Formula & Symmetry & Functional & Result \\
\hline
Nb2WMo & Fm-3m & hybrid DFT (HSE06) & formation energy -0.09 eV/atom \\
Ti5Ga & Cmmm & HISS & average volume per atom 16.5 Å³/atom \\
tetragonal Co$_{2}$NiIn & P4/mmm & DFT (LDA) & formation energy 0.12 eV/atom \\
tetragonal Ba$_{5}$As$_{2}$OTe & P4/mmm & hybrid DFT (HSE06) & bulk modulus B 36 GPa \\